Simulation summary

Calculations on orthorhombic La₃Mg₅ (Cmmm, orthorhombic) with r²SCAN yield a density of states at the Fermi level of 0.81 per eV per atom. With r²SCAN, we obtain for orthorhombic Al₅Cu₇Hf (Imm2, orthorhombic) a density of states at the Fermi level of 0.26 per eV per atom.